Zr4Nb2Ga3N3 in C2/c, #15 by r²SCAN → electrons per atom (filled shells, Zr 4d) 2.7, band centre from the Fermi level (filled shells, Zr 4d) -3.12 eV, electrons per atom (filled shells, Nb 4d) 3.9, band centre from the Fermi level (filled shells, Nb 4d) -2.99 eV, electrons per atom (filled shells, Ga 4s) 1.1, band centre from the Fermi level (filled shells, Ga 4s) -6.55 eV
HfTiCoIr in F-43m, #216 by r²SCAN → formation energy -0.7 eV per atom
ScNiRh in Imma, #74 by r²SCAN → permittivity at 633 nm (ε1) -6.3, permittivity at 633 nm (ε2) 29
CeSBr3 in C2/m, #12 by r²SCAN+U → electrons per atom (filled shells, Ce 5d) 1.9, electrons per atom (filled shells, Ce 4f) 1.0, band centre from the Fermi level (filled shells, Ce 4f) -0.61 eV, electrons per atom (filled shells, S 3p) 4.1, band centre from the Fermi level (filled shells, S 3p) -3.15 eV, electrons per atom (filled shells, Br 4p) 5.3